The band of the Si-O stretch of OH bonded to Si (mixed with the bend of OH bonded to Si; motion of the slab's own bonds; the higher in wavenumber of 2 such; 4 modes per cell) on α-cristobalite SiO2(101) with 4.9 single silanols per nm² (1.6 nm² cell) was studied in DFT-PBEsol (remark: not checked against measurements), where its infrared band strength per cell for out-of-plane polarisation equals 50 km/mol.